Computed values

At the HSE06 hybrid DFT level, a Sb atom occupying a Ga lattice site in gallium nitride (GaN) (total magnetic moment 1 μB for q = +1 and 0 μB for q = 0) (remark: one vibration describes it poorly; such values missed their lab check) shows a Huang Rhys factor (charge +1, from the geometry of charge 0) of 39, an effective phonon energy (charge +1, along the +1/0 configuration coordinate) of 33 meV, a Huang Rhys factor (charge 0, from the geometry of charge +1) of 19, an effective phonon energy (charge 0, along the +1/0 configuration coordinate) of 31 meV and an emission width at 0 K (hole capture at charge 0) of 0.47 eV.
At the r2SCAN meta-GGA level, a S atom occupying an O lattice site in m-ZrO2 (O site with 3 Zr ligands, mean bond length 2.09 Å, net spin moment 0 μB when the charge is +4 and 1 μB when it is +3) (remark: it has rearranged away from the named sites; one charge is never the lowest (negative U); one vibration describes it poorly; such values missed their lab check) shows a Huang Rhys factor (charge +4, from the geometry of charge +3) of 32, an effective phonon energy (charge +4, along the +4/+3 configuration coordinate) of 65 meV, a Huang Rhys factor (charge +3, from the geometry of charge +4) of 64, an effective phonon energy (charge +3, along the +4/+3 configuration coordinate) of 24 meV and an emission width at 0 K (electron capture at charge +4) of 0.45 eV.
At the r2SCAN meta-GGA level, a H interstitial defect in aluminum nitride (AlN) (M_tot = 0 μ_B at q = +1, M_tot = 1 μ_B at q = 0, metastable state at q = +1) (remark: one charge is never the lowest (negative U); one vibration describes it poorly; from an extrapolated curve; such values missed their lab check) shows a Huang Rhys factor (charge 0, from the geometry of charge +1) of 38.
According to HISS, an Ag interstitial defect in monoclinic HfO2 (total magnetic moment 1 μB for q = 0 and 0 μB for q = -1) (remark: one charge is never the lowest (negative U); one vibration describes it poorly; such values missed their lab check) has a Huang Rhys factor (charge 0, from the geometry of charge -1) of 60, an effective phonon energy (charge 0, along the 0/-1 configuration coordinate) of 23 meV, a Huang Rhys factor (charge -1, from the geometry of charge 0) of 43 and an effective phonon energy (charge -1, along the 0/-1 configuration coordinate) of 21 meV.